## α-quartz SiO2(10-10) with 7.6 vicinal silanols per nm², etch step (*O)3SiF + HF(g) + H2O(g) → (*O)2SiF2 + *OH + H2O(g) (HF breaking the Si-O back bond, with H2O as the proton's relay), cell area 1.31 nm²
rev-vdW-DF2//r²SCAN+rVV10 results
remark: not checked against measurements; a better way to the gas may need less; the reference surface relaxed to a lower form
desorption energy of the gaseous product: 0.46 eV